DFT results

Mn2Cm2O7 [Fd-3m, no. 227]; r²SCAN+U; formation enthalpy: -2.70 eV atom⁻¹
Nd3PuN4 [P2/c, no. 13]; r²SCAN; formation enthalpy: -1.59 eV atom⁻¹
Na2PrDyO4 [I-4m2]; r²SCAN; formation enthalpy: -2.93 eV atom⁻¹
Rb2BaCr3F12 [R-3m, no. 166]; r²SCAN+U; formation enthalpy: -3.22 eV atom⁻¹
AgNbS4 [P1, no. 1]; r²SCAN; formation enthalpy: -0.60 eV atom⁻¹
SrCa2GeO [P4/mmm]; r²SCAN; formation enthalpy: -1.66 eV atom⁻¹
Co4ZnGa3 [P4/mmm]; r²SCAN; formation enthalpy: -0.13 eV atom⁻¹
BiGa2OF7 [Imm2, no. 44]; r²SCAN; formation enthalpy: -2.61 eV atom⁻¹
W2Rh2Pt [C2/c, no. 15]; r²SCAN; formation enthalpy: -0.17 eV atom⁻¹
Na3SmTm2Se6 [C2/m, no. 12]; r²SCAN+rVV10; formation enthalpy: -1.98 eV atom⁻¹
LaAtBr2 [P21/m]; r²SCAN+rVV10; formation enthalpy: -2.03 eV atom⁻¹
Cs4Rb3TlI8 [R-3m, no. 166]; r²SCAN+rVV10; formation enthalpy: -1.60 eV atom⁻¹
CsZnUTe3 [Cmcm, no. 63]; r²SCAN+rVV10; formation enthalpy: -1.03 eV atom⁻¹
V4GeC2P [P-6m2, no. 187]; r²SCAN; formation enthalpy: -0.66 eV atom⁻¹
Rb4La3AcSe8 [R-3m, no. 166]; r²SCAN+rVV10; formation enthalpy: -2.09 eV atom⁻¹
CsLiTiCl6 [P312]; r²SCAN+rVV10; formation enthalpy: -2.06 eV atom⁻¹